{"compound": "CuAlGeS4", "space_group": "I-4", "system": "electrons", "method": "HSE06+SOC", "Seebeck coefficient at 300 K and a carrier concentration of 1e+18 cm⁻³ [μV K⁻¹]": -471, "Seebeck coefficient at 300 K and a carrier concentration of 1e+19 cm⁻³ [μV K⁻¹]": -277, "Seebeck coefficient at 300 K and a carrier concentration of 1e+20 cm⁻³ [μV K⁻¹]": -120, "Seebeck coefficient at 300 K and a carrier concentration of 1e+21 cm⁻³ [μV K⁻¹]": -57}